Computed values

ordered W₀.₅Mo₀.₅S₂ [P-3m1]
functional: PBE+D3(BJ)
unit cell dimension a: 3.151 Å
unit cell dimension c: 24.19 Å
density: 6.516 g/cm^3
average distance from each atom to its closest neighbor: 2.403 Å
d_min(W–first shell): 2.407 Å
longest W bond length in the first coordination shell: 2.407 Å

antifluorite Li₂O, +1% (111) biaxial strain
functional: r²SCAN
unit cell dimension a: 4.585 Å
density: 2.059 g/cm^3
average distance from each atom to its closest neighbor: 1.975 Å
d_min(O–first shell): 1.975 Å
longest O bond length in the first coordination shell: 1.989 Å
ε⊥ (normal to the (111) plane): -0.634 %
experiment: unstrained Li2O (Fm-3m): a = 4.57 Å (room temperature or extrapolated to static limit), density = 2013 kg/m³ (298 K)

Sr2SnZrO6 [P4/mmm], at 6 GPa
functional: PBEsol
unit cell dimension a: 5.704 Å
unit cell dimension c: 4.060 Å
density: 6.049 g/cm^3
average distance from each atom to its closest neighbor: 2.181 Å
d_min(O–first shell): 2.004 Å
longest O bond length in the first coordination shell: 2.030 Å

BaAl₂HfO₆ [P4/mmm], pressure: 10 GPa
functional: PBEsol
unit cell dimension a: 3.678 Å
unit cell dimension c: 7.314 Å
density: 7.818 g/cm^3
average distance from each atom to its closest neighbor: 1.965 Å
d_min(Ba–first shell): 2.601 Å
longest Ba bond length in the first coordination shell: 2.792 Å

In₂Ga₅P₇ [R3m], +0.75% (0001) biaxial strain
functional: PBE
unit cell dimension a: 4.012 Å
unit cell dimension c: 68.30 Å
density: 4.160 g/cm^3
average distance from each atom to its closest neighbor: 2.408 Å
d_min(Ga–first shell): 2.375 Å
longest Ga bond length in the first coordination shell: 2.436 Å

ZrWS4 [P-6m2], +1% biaxial strain in the (0001) plane
functional: PBE+D3(BJ)
unit cell dimension a: 3.361 Å
unit cell dimension c: 12.02 Å
density: 5.694 g/cm^3
average distance from each atom to its closest neighbor: 2.492 Å
d_min(S–first shell): 2.456 Å
longest S bond length in the first coordination shell: 2.528 Å

Zn2SeS [P3m1], -1% uniaxial strain along [11-20]
functional: PBEsol
unit cell dimension a: 3.881 Å
unit cell dimension c: 12.77 Å
density: 4.855 g/cm^3
average distance from each atom to its closest neighbor: 2.356 Å
d_min(Zn–first shell): 2.318 Å
longest Zn bond length in the first coordination shell: 2.444 Å

PbSiN₂ [P3m1]
functional: PBE+D3(BJ)
unit cell dimension a: 3.119 Å
unit cell dimension c: 7.121 Å
density: 7.290 g/cm^3
average distance from each atom to its closest neighbor: 1.886 Å
d_min(Pb–first shell): 2.244 Å
longest Pb bond length in the first coordination shell: 2.244 Å

AlBN₂ [P3m1], pressure: 5 GPa
functional: PBE
unit cell dimension a: 2.839 Å
unit cell dimension c: 9.342 Å
density: 3.351 g/cm^3
average distance from each atom to its closest neighbor: 1.656 Å
d_min(B–first shell): 1.517 Å
longest B bond length in the first coordination shell: 1.720 Å

ordered Sn₀.₅Si₀.₅O₂ [Cmmm], +1.2% (010) biaxial strain
functional: PBEsol
unit cell dimension a: 6.354 Å
lattice constant b: 6.419 Å
unit cell dimension c: 2.992 Å
density: 5.738 g/cm^3
average distance from each atom to its closest neighbor: 1.863 Å
d_min(O–first shell): 1.792 Å

ordered Mo₃Ga₀.₅Al₀.₅ [Pm-3]
functional: PBEsol
unit cell dimension a: 4.919 Å
density: 9.383 g/cm^3
average distance from each atom to its closest neighbor: 2.531 Å

Ni₃Ag₃Sn₂ [Pm], +1.2% (001) biaxial strain
functional: PBE
unit cell dimension a: 5.432 Å
lattice constant b: 4.449 Å
unit cell dimension c: 5.477 Å
density: 9.264 g/cm^3
average distance from each atom to its closest neighbor: 2.632 Å
d_min(Ni–first shell): 2.549 Å